Simulation summary

When K6MnSe4 in P6_3mc (ferromagnetic (0001) planes stacked antiferromagnetically) is calculated with DFT-LDA (remark: doubtful: it includes the strain energy of another functional's geometry), the energy relative to the ferromagnetic start is -4.72 meV per Mn atom.
When Y2Mn2O7 in Fd-3m (NM calculation) is calculated with PBE+U (remark: doubtful: it includes the strain energy of another functional's geometry), the energy relative to the ferromagnetic start is 3414 meV per Mn atom.
When alpha-MnSO4 (NM calculation) is calculated with DFT (PBEsol), the energy relative to the ferromagnetic start is 2250 meV per Mn atom.
When rhombohedral LaMnO3 (NM calculation) is calculated with DFT (PBE) (remark: doubtful: it includes the strain energy of another functional's geometry), the energy relative to the ferromagnetic start is 1221 meV per Mn atom.
When Mn2Sb in P4/nmm (ferromagnetic (110) planes stacked antiferromagnetically) is calculated with DFT (PBE) (remark: doubtful: it includes the strain energy of another functional's geometry), the energy relative to the ferromagnetic start is -139.1 meV per Mn atom.
When Mn2Ta2O7 in Fd-3m (NM calculation) is calculated with PBEsol+U, the energy relative to the ferromagnetic start is 4650 meV per Mn atom.
We ran MS2 on MnB4 in Pnnm (NM calculation) (remark: doubtful: it includes the strain energy of another functional's geometry) and found that its energy relative to the ferromagnetic start is 121.4 meV per Mn atom.
We ran LAK on wurtzite MnO in P6_3mc (NM calculation) (remark: doubtful: it includes the strain energy of another functional's geometry) and found that its energy relative to the ferromagnetic start is 2662 meV per Mn atom.
When ZrMnSi in Pnma (ferromagnetic (010) planes stacked antiferromagnetically) is calculated with DFT (PBE) (remark: doubtful: it includes the strain energy of another functional's geometry), the energy relative to the ferromagnetic start is -17.22 meV per Mn atom.
We ran DFT (PBE) on Zr3Mn8Si in P3m1 (no spin) (remark: doubtful: it includes the strain energy of another functional's geometry) and found that its energy relative to the ferromagnetic start is 3.16 meV per Mn atom.
When ScMn2AlC in P4/mmm (NM calculation) is calculated with WC (remark: doubtful: it includes the strain energy of another functional's geometry), the energy relative to the ferromagnetic start is 88.27 meV per Mn atom.
We ran MS2 on Mn6InSb in P-6m2 (spins alternating (0001) planes) (remark: doubtful: it includes the strain energy of another functional's geometry) and found that its energy relative to the ferromagnetic start is -17.28 meV per Mn atom.
When Nb2MnB2 in P4/mbm (spins alternating (100) planes) is calculated with DFT (PBE) (remark: doubtful: it includes the strain energy of another functional's geometry), the energy relative to the ferromagnetic start is -0.76 meV per Mn atom.
We ran DFT-LDA on paraelectric hexagonal YMnO3 in P6_3/mmc (NM calculation) (remark: doubtful: it includes the strain energy of another functional's geometry) and found that its energy relative to the ferromagnetic start is 1317 meV per Mn atom.
When Mn2PCl in P3m1 (ferromagnetic (11-20) planes stacked antiferromagnetically) is calculated with RPBE+U (remark: doubtful: it includes the strain energy of another functional's geometry), the energy relative to the ferromagnetic start is 421.6 meV per Mn atom.
We ran rSCAN on Mn3AlC in Pm-3m (no spin) (remark: doubtful: it includes the strain energy of another functional's geometry) and found that its energy relative to the ferromagnetic start is 396.7 meV per Mn atom.